According to RPBE//rev-vdW-DF2, the reaction Ni(iPr-amd)* + H* → Ni* + HiPr-amd* on Al-terminated Ni2Al3(10-11) (HiPr-amd: N,N'-diisopropylacetamidine, iPr-amd: N,N'-diisopropylacetamidinate) has an E_TS − E_IS, with the reactants adsorbed separately as the initial state of 1.80 eV. At the optB88-vdW//rev-vdW-DF2 level, the reaction SiH2I2* → SiH2I* + I* on Si-terminated Mo3Si(110) precovered with 8.9 Cl per nm² (1.35 nm² cell) (remark: the same calculation in rev-vdW-DF2 missed its lab check on clean surfaces' barriers; the layer rearranges into a higher form than its reference, and a lower one may exist) shows a reverse activation barrier from the separately adsorbed products of 1.47 eV and a transition-state level on the energy profile, with the gas-phase reactant as zero of 2.68 eV. According to ωB97X-D3(BJ), the transition state of the gas-phase protolysis MoO2(NH2)Br + NH3 → MoO2(NH2)2 + HBr (singlet path) has a d(Mo–Br) of the breaking bond of 3.64 Å, a breaking-bond Mo-Br MBO of 0.12, a d(H–N) of the breaking bond of 1.44 Å, a breaking-bond H-N MBO of 0.27, a Mo-N distance (forming bond) of 2.03 Å and a Mayer bond order of the developing molybdenum–nitrogen bond of 0.80. According to r2SCAN+rVV10, a free-standing rutile (P42/mnm) GeO2(101) slab with 10 cation layers (uncovered surfaces) (remark: not checked against measurements) has an average surface M–O_2c bond length of 1.83 Å and an avg. Bader charge of surface O (CN = 2) of -1.22 e. At the HSE06 + transition-state theory with r2SCAN prefactors level, interstitial chlorine in amorphous Ga2O3 (averaged across sites) (remark: a learned potential made the glass; not checked against measurements; a lower hop is often missed; one hop doesn't show how mobile it is) shows a log10 of the lowest-barrier Cl jump rate, s⁻¹, charge state -1, T = 100 °C of -11.3, a log10 of the lowest-barrier Cl jump rate, s⁻¹, charge state -1, T = 250 °C of -4.3 and a log10 of the lowest-barrier Cl jump rate, s⁻¹, charge state -1, T = 400 °C of -0.5. At the HSE level, As on Si's site next to Zr on Si's site in α-quartz SiO2 (P3221) (charge 0, spin 1/2, about C1 symmetry, nucleus: Zr with 5 O at 1.92 to 2.84 Å, part of the defect, 3.25 Å from the atom with the most spin) (remark: this charge is never the stable one; the isotropic part is numerically unsure by about 3 MHz; the isotropic part lacks core polarization) shows a ⁹¹Zr principal hyperfine coupling constant of smallest magnitude of -0.79 MHz, a ⁹¹Zr principal hyperfine coupling constant of intermediate magnitude of -0.90 MHz and a largest-magnitude principal value of the ⁹¹Zr hyperfine tensor of -1.47 MHz. At the r²SCAN level, a Zn atom (bonded to 5 O and 1 H; to 5 O without the defect; 1.86 Å from the defect) at an O vacancy holding two H (charge 0; as two H on metals; the missing O was bonded to 3 Ga and 1 Zn; nearest metals Ga at 1.7 Å, Ga at 2.0 Å, Ga at 2.4 Å, Zn at 2.7 Å and Ga at 3.5 Å) in amorphous indium gallium zinc oxide with an atomic ratio of In:Ga:Zn = 1:4:1 (remark: such values missed their lab check; a learned potential made the glass) shows a ⁶⁷Zn C_Q of -29.2 MHz and a quadrupole asymmetry parameter η of 0.76. At the DD-r2SCAN + one-dimensional multiphonon theory with HSE06 coupling level, a N dopant on an O site in B1 MgO (total spin moment of 1 μB in the +2 charge state and 2 μB in the +1 charge state) (remark: one charge is never the lowest (negative U); one vibration describes it poorly; such values missed their lab check badly, and real capture can be far faster) shows a direct MPE hole capture cross section at room temperature (initial charge +1) of 1.2e-22 cm². According to HSE, O on S's site next to P on S's site in 2H-MoS2 (P63/mmc) (2H polytype, at the measured lattice, charge -1, C3v symmetry, local vibrational mode: the 3rd highest of 3, mostly of atoms other than the defect's O and P, in a phonon gap) (remark: its lab check passed, but had no case like this) has a harmonic frequency ω of 253 cm⁻¹. According to RPBE + a Boltzmann size-effect model, Lu2Au2In (P4/mbm) (single-crystalline, (110) top surface, I ∥ [001], specularity parameter p = 0 at all surfaces) (remark: not checked against measurements; its bulk resistivity comes from a calculation that missed its lab check; the phonons aren't converged; the lattice has imaginary phonons at 295 K in one or more functionals) has a resistivity at 295 K for a film thickness of 5 nm of 26.5 μΩ·cm, a resistivity at 295 K for a film thickness of 10 nm of 24.8 μΩ·cm and a resistivity at 295 K for a film thickness of 20 nm of 24.0 μΩ·cm. According to HSE, a Zn–Ge defect pair (Zn_Al–Ge_Al) in α-Al2O3 (ground-state configuration in each charge state) (remark: the pair may not be bound; its two charges lie on unlike sites or axes; not checked against measurements) has a transition level ε(0/2-) measured from the VBM of 6.17 eV, a pressure coefficient of ε(0/-2) − E_V of 38 meV/GPa and a shift per unit pressure of the (0/-2) trap depth measured from the conduction band edge, E_C − E_T of 13 meV/GPa. According to r2SCAN with semicore states, an In atom (bonded to 5 O at 2.07 to 2.22 Å) (the higher in coupling of 2 such) in amorphous In-Zn-O with In:Zn = 5:1 (quenched structure 7, no defects) (remark: such values missed their lab check, which had only other elements; a learned potential made the glass) has a nuclear quadrupole interaction constant C_Q(¹¹⁵In) of 406 MHz.